Within the study of a defect (r²SCAN+rVV10, against HSE06's band edges), interstitial S in rock-salt PbSe (space group Fm-3m) is found to have an energy of formation of the defect with the Fermi energy at the gap centre, in the growth limit that favours it of 1.55 eV and a formation energy of the interstitial with the Fermi level at midgap, referenced to the pure element of 1.55 eV.
An interstitial carbon atom (C_i) in Cd2Sn2Sb3As (space group C2, no. 5) was studied in the study of a defect (r²SCAN+rVV10, against HSE06's band edges), where its energy of formation of the defect with the Fermi energy at the gap centre, in the growth limit that favours it equals 4.27 eV and its formation energy of the interstitial with the Fermi level at midgap, referenced to the pure element equals 4.27 eV.
Chlorine substituting for tellurium (Cl_Te) in Cd2OTe (space group I-42d, no. 122) was studied in the study of a defect (r²SCAN, against HSE06's band edges), where its energy of formation of the defect with the Fermi energy at the gap centre, in the growth limit that favours it equals -0.88 eV.
Interstitial Ga in Bi3ScO6 (space group R-3) was studied in the study of a defect (r²SCAN, against HSE06's band edges), where its energy of formation of the defect with the Fermi energy at the gap centre, in the growth limit that favours it equals 1.95 eV and its formation energy of the interstitial with the Fermi level at midgap, referenced to the pure element equals -0.14 eV.
Within the study of a defect (r²SCAN, against HSE06's band edges, with one trapped carrier's self-interaction removed), boron substituting for germanium (B_Ge) in chalcopyrite magnesium germanium diarsenide is found to have an energy of formation of the defect with the Fermi energy at the gap centre, in the growth limit that favours it of 1.25 eV.
Within the study of a defect (r²SCAN, against HSE06's band edges), vanadium substituting for gallium in Ag2Ga2SeS3 (space group C2, no. 5) is found to have an energy of formation of the defect with the Fermi energy at the gap centre, in the growth limit that favours it of 0.63 eV and a formation energy of the defect on its preferred site (Fermi level at midgap, most favourable chemical potentials) of 0.63 eV.
Within the study of a defect (r²SCAN, against HSE06's band edges), interstitial Zn in Cu2HgSnSe2S2 (space group C2) is found to have an energy of formation of the defect with the Fermi energy at the gap centre, in the growth limit that favours it of 1.56 eV and a formation energy of the interstitial with the Fermi level at midgap, referenced to the pure element of 0.30 eV.
An interstitial chlorine atom (Cl_i) in Si2ON2 (disilicon dinitride oxide) (space group Cmc21, no. 36) was studied in the study of a defect (r²SCAN, against HSE06's band edges), where its energy of formation of the defect with the Fermi energy at the gap centre, in the growth limit that favours it equals 2.79 eV and its interstitial incorporation energy of chlorine from its elemental phase, with the Fermi level at the centre of the band gap equals 1.41 eV.